At the TASK level, defect complex of Sn_Zn and H near the interface of amorphous Al₂O₃ on amorphous InGaZn₄O₇ (2.3 Å into the a-InGaZn₄O₇ from interface 1) (remark: one site in one model; shallow levels aren't counted) shows a stable defect charge at EF − EV = 0, with EV that of a-InGaZn₄O₇ of 3 e and an equilibrium charge state at EF = EC in a-InGaZn₄O₇ of 1 e.